First-principles data

According to r²SCAN, Co4NiIn5 in P4/mmm has a heat of formation of 0.12 eV/atom.

At the r²SCAN level, Ag2Ga8Ir in C2/m shows a heat of formation of -0.10 eV/atom.

At the r²SCAN level, Hf3Ni4Bi2Sb2 in I-42m shows a heat of formation of -0.53 eV/atom.

According to r²SCAN, AuGe in P6_3/mmc has a heat of formation of 0.12 eV/atom.

According to r²SCAN, MoRu4Al3 in P4/mmm has a heat of formation of -0.63 eV/atom.

At the r2SCAN+rVV10 level, As2SbY in Pm shows a heat of formation of -0.85 eV/atom.

According to r²SCAN, AuGeZr in Pnma has a heat of formation of -0.61 eV/atom.

At the r²SCAN level, RhPt2 in Immm shows a heat of formation of -0.03 eV/atom.

According to r2SCAN+rVV10, Ag2FrPo2Rb in P-3m1 has a heat of formation of -0.59 eV/atom.

According to r²SCAN, As2GdMn2O2Pu in P4mm has a heat of formation of -2.02 eV/atom.

At the r²SCAN level, CoHf4Zn3 in P4/mmm shows a heat of formation of -0.26 eV/atom.

According to r²SCAN, La7Ni2S2 in Imm2 has a heat of formation of -0.88 eV/atom.

According to r2SCAN+U, MgMn4Nb4O24Ta4 in P1 has a heat of formation of -2.85 eV/atom.

According to r²SCAN, Sr6Ag2O in P21/c has a heat of formation of -0.73 eV/atom.

At the r²SCAN level, Cl2F8Sr in I422 shows a heat of formation of -1.61 eV/atom.

At the r2SCAN+U level, nickel niobate (NiNb2O6) in P321 shows a heat of formation of -2.63 eV/atom.